aqueous [AlF4(H2O)2]⁻, octahedral, singlet by ωB97M-V/SMD//B3LYP-D4 with no outer waters => smallest Wiberg bond order among the Al–F bonds 0.45, largest Al–F Wiberg bond order 0.47, Al–O(water) Wiberg bond order 0.26